Ge3As2Te6 in R-3m, No. 166 was studied in derived from G₀W₀@r²SCAN, where its calculated absolute offset of the G₀W₀ energy gap E_g from 0.8 eV equals 0.54 eV.